With HSE06 hybrid DFT, we obtain for trigonal Ti5NbN6 [No. 164] a density of states within about 0.4 eV of the Fermi level of 0.340 states/eV per atom.

With BLYP, we obtain for orthorhombic LaNi2Ga5 [No. 71] a density of states within about 0.4 eV of the Fermi level of 0.426 states/eV per atom.

With r2SCAN meta-GGA, we obtain for MnInAl [Pmmm] a density of states within about 0.4 eV of the Fermi level of 0.544 states/eV per atom and a largest spin moment on one atom of 3.231 μB.

Calculations on monoclinic MgHg5SSe5 [No. 8] with DFT (PBEsol) yield a density of states within about 0.4 eV of the Fermi level of 0.102 states/eV per atom.

Calculations on monoclinic ScHfP2 [No. 12] with DFT-LDA yield a density of states within about 0.4 eV of the Fermi level of 0.352 states/eV per atom.

With HSE12s, we obtain for Ti5VAl2C4 [P3m1] a density of states within about 0.4 eV of the Fermi level of 0.270 states/eV per atom.

With HSE12s, we obtain for BaPt5 [P6/mmm] a density of states within about 0.4 eV of the Fermi level of 0.535 states/eV per atom.

Calculations on rocksalt LaP with DFT-LDA yield a density of states within about 0.4 eV of the Fermi level of 0.218 states/eV per atom.

With rVV10, we obtain for monoclinic Zr2SnSe5Te [No. 8] a density of states within about 0.4 eV of the Fermi level of 0.303 states/eV per atom, a shear modulus (Hill average) of 12.87 GPa, a Young's modulus (Hill average) of 33.72 GPa, a highest zone-centre vibration of the computed cell of 231.4 cm⁻¹ and a Poisson's ratio (Hill average) of 0.310.

With WC, we obtain for Hf2TaZr3N6 [R32] a density of states within about 0.4 eV of the Fermi level of 0.301 states/eV per atom.

With HSE06 hybrid DFT, we obtain for monoclinic Hg6S5Se [No. 12] a density of states within about 0.4 eV of the Fermi level of 0.323 states/eV per atom.

Calculations on Ca3CdRu2Zn6 [R3m] with DFT (PBEsol) yield a density of states within about 0.4 eV of the Fermi level of 0.434 states/eV per atom, a shear modulus (Hill average) of 37.47 GPa, a Young's modulus (Hill average) of 98.09 GPa, a highest zone-centre vibration of the computed cell of 241.0 cm⁻¹, an energy of mixing from Ca2RuZn3 and Cd2RuZn3 in the R-3m structure of -31.77 meV/atom and a Poisson's ratio (Hill average) of 0.309.

Calculations on MnRu2Bi [Immm] with r2SCAN meta-GGA yield a density of states within about 0.4 eV of the Fermi level of 0.633 states/eV per atom, a spin polarisation near the Fermi level of 74.61 % and a largest spin moment on one atom of 3.933 μB.

Calculations on monoclinic NiWS4 [No. 13] with r2SCAN meta-GGA yield a density of states within about 0.4 eV of the Fermi level of 0.556 states/eV per atom.

Calculations on orthorhombic BaZn2P2 [No. 69] with r2SCAN meta-GGA yield a density of states within about 0.4 eV of the Fermi level of 0.310 states/eV per atom and a highest zone-centre vibration of the computed cell of 261.8 cm⁻¹.

With r2SCAN meta-GGA, we obtain for NbMo2Al9 [Fmmm] a density of states within about 0.4 eV of the Fermi level of 0.388 states/eV per atom and a highest zone-centre vibration of the computed cell of 408.3 cm⁻¹.

With DFT (PBEsol), we obtain for Ba3CaRu2O9 [P-3m1] a density of states within about 0.4 eV of the Fermi level of 0.599 states/eV per atom.

With OFR2, we obtain for tetragonal VMo5Ni2 [No. 115] a density of states within about 0.4 eV of the Fermi level of 1.175 states/eV per atom.

With DFT (PBEsol), we obtain for tetragonal MgZr4Cu [No. 123] a density of states within about 0.4 eV of the Fermi level of 0.838 states/eV per atom.

With DFT (PBEsol), we obtain for rhombohedral Cr2MoRu [No. 166] a density of states within about 0.4 eV of the Fermi level of 1.570 states/eV per atom, a shear modulus (Hill average) of 108.6 GPa, a Young's modulus (Hill average) of 289.5 GPa, an elastic constant C11 of 433.4 GPa, an elastic constant C12 of 215.7 GPa and an elastic constant C13 of 215.3 GPa.

With DFT (PBEsol), we obtain for orthorhombic Cr3Pd2 [No. 69] a density of states within about 0.4 eV of the Fermi level of 1.066 states/eV per atom.

With r2SCAN meta-GGA, we obtain for monoclinic Pt3TeS2Se3 [No. 8] a density of states within about 0.4 eV of the Fermi level of 0.171 states/eV per atom.

With DFT-LDA, we obtain for orthorhombic V5Ge [No. 65] a density of states within about 0.4 eV of the Fermi level of 1.032 states/eV per atom.

Calculations on monoclinic Sr2AgAuPSb [No. 8] with HSE06 hybrid DFT (remark: doubtful) yield a density of states within about 0.4 eV of the Fermi level of 0.045 states/eV per atom.

With DFT (PBEsol), we obtain for orthorhombic Ti6Mn3TlIn2 [No. 65] (remark: doubtful: it relaxed to a cell whose proportions differ from the given one's by over 8%) a density of states within about 0.4 eV of the Fermi level of 0.630 states/eV per atom, a shear modulus (Hill average) of 53.66 GPa, a Young's modulus (Hill average) of 141.7 GPa, a highest zone-centre vibration of the computed cell of 303.8 cm⁻¹, an energy of mixing from Ti2MnIn and Ti2MnTl in the P4/mmm structure of -0.070 meV/atom and a Poisson's ratio (Hill average) of 0.320.

Calculations on tetragonal Sr4Rh4PbSi3 [No. 107] with DFT-LDA yield a density of states within about 0.4 eV of the Fermi level of 0.556 states/eV per atom.

Calculations on orthorhombic ReOs [No. 51] with WC yield a density of states within about 0.4 eV of the Fermi level of 0.668 states/eV per atom.

With TM, we obtain for orthorhombic Ta3P5 [No. 63] (+1.5% (010) biaxial strain) (remark: doubtful: this method may have relaxed the cell to another structure than the given one) a density of states within about 0.4 eV of the Fermi level of 0.411 states/eV per atom, an energy relative to the unstrained cell of -5.409 meV/atom and a mean in-plane stress, positive in tension of 0.435 GPa.

With r2SCAN meta-GGA, we obtain for trigonal Nb5WC3N3 [No. 156] a density of states within about 0.4 eV of the Fermi level of 0.346 states/eV per atom.

With DFT (PBEsol), we obtain for monoclinic Nb6Pt3CuNi2 [No. 12] a density of states within about 0.4 eV of the Fermi level of 0.690 states/eV per atom.

Calculations on Sr4PtPd [P-1] with r2SCAN meta-GGA yield a density of states within about 0.4 eV of the Fermi level of 0.470 states/eV per atom.

With DFT (PBEsol), we obtain for orthorhombic Zr2TaRu6Sn3 [No. 65] a density of states within about 0.4 eV of the Fermi level of 0.519 states/eV per atom.